formula & symmetry & functional & result \\
\hline
Ba$_{2}$ZrSnO$_{6}$ & P4/mmm & AM05 & V/N 14 Å3/atom \\
MgPtCu2 & P4/mmm & HISS & electronic DOS in a window of about ±0.2 eV centered on the Fermi energy 0.174 states/eV per atom; average Fermi velocity 10.41 10⁵ m/s \\